{"compound": "VSnF4", "space_group": "C2/c", "method": "r2SCAN+U", "mean Bader effective charge QB of Sn [e]": 1.66, "mean Bader effective charge QB of V [e]": 1.62, "mean Bader effective charge QB of F [e]": -0.82}